Calculated properties

zinc oxide, B atom occupying an O lattice site (BO), charge state +3, off-site B (interstitial–vacancy-like), free-carrier scattering neglected, defect concentration 1×10²⁰ cm⁻³, directionally averaged by HSE06 (partly with r2SCAN force constants) + T-matrix and Boltzmann transport (remark: the same calculation in r2SCAN missed its lab check on dopants that give free carriers; from a small supercell, whose images affect the defect strongly; the force constants are rough) -> κ_L (300 K, defect mass perturbation only) 54.0 W/m-K
β-gallium oxide, Ba atom occupying a Ga lattice site (BaGa), 1 × 10²⁰ defects per cm³ on tetrahedral gallium sites, each of charge -1, excluding scattering by free electrons and holes, mean over crystal directions by HSE06 (partly with r2SCAN force constants) + T-matrix and Boltzmann transport (remark: the same calculation in r2SCAN missed its lab check on dopants that give free carriers; the defect's scattering is probably a little low) -> 300 K lattice thermal conductivity with phonon MFPs boundary-limited to 20 nm 4.28 W/m-K, 300 K lattice thermal conductivity with phonon MFPs boundary-limited to 100 nm 5.84 W/m-K, 300 K lattice thermal conductivity with phonon MFPs boundary-limited to 1000 nm 7.90 W/m-K
rhombohedral indium gallium zinc oxide in R3m, Sb atom occupying a Zn lattice site (SbZn), ordered cell, 1 × 10²⁰ defects per cm³, each with charge +2 and 1 unpaired spin, no phonon scattering by free carriers by r2SCAN + T-matrix and Boltzmann transport (remark: this method missed its lab check on dopants that give free carriers; the defect's scattering is probably a little low; leaves out scattering by the defect's spin or reorientation; the real, disordered material conducts heat much less well) -> κ_L (⊥ c, 300 K) 14.1 W/m-K, c-axis lattice thermal conductivity κ_L at 300 K 9.19 W/m-K
β-Si3N4 in P63/m, B on Si's site, neutral, 1 unpaired electron, 1e20 defects/cm³ by PBEsol (partly with r2SCAN force constants) + T-matrix and Boltzmann transport (remark: the same calculation in r2SCAN missed its lab check; leaves out scattering by the defect's spin or reorientation; this method makes the pure crystal's conductivity far too high; sensitive to a small gap between the defect's levels) -> κ_L (⊥ c, 300 K) 86.3 W/m-K, c-axis lattice thermal conductivity κ_L at 300 K 188 W/m-K
gallium nitride, Ce atom occupying a Ga lattice site (CeGa), charge state +1, free-carrier scattering neglected, directionally averaged by r2SCAN + T-matrix and Boltzmann transport (remark: this method missed its lab check on dopants that give free carriers; the defect's scattering is probably a little low) -> k_L (300 K, defect conc. 1e17 cm⁻³) 239 W/m-K, lattice thermal conductivity κ_L (300 K, 1e18 defects/cm³) 226 W/m-K, k_L (300 K, defect conc. 1e19 cm⁻³) 180 W/m-K, κ_latt(300 K) at a defect concentration of 1×10²⁰ cm⁻³ 88.5 W/m-K, κ_L at 300 K with 1 × 10²¹ defects/cm³ 25.5 W/m-K